Simulation summary

half-Heusler ScNiSb by DFT (PBEsol) (remark: without LO-TO splitting) -> top optical phonon 247 cm-1
NaTlO2 (R-3m) by MS2 -> calculated smallest direct gap 0.862 eV
ScGaAl₂N₄ (P4̄2m), +2.4% (001) biaxial strain by DFT (PBEsol) -> strain normal to the (001) plane -3.194 %
TiTaAg₂ (P6̄m2) by EAM (force field) -> elastic constant C11 145.7 GPa, elastic constant C12 155.0 GPa, elastic constant C13 69.01 GPa, elastic constant C33 198.4 GPa, elastic constant C44 16.28 GPa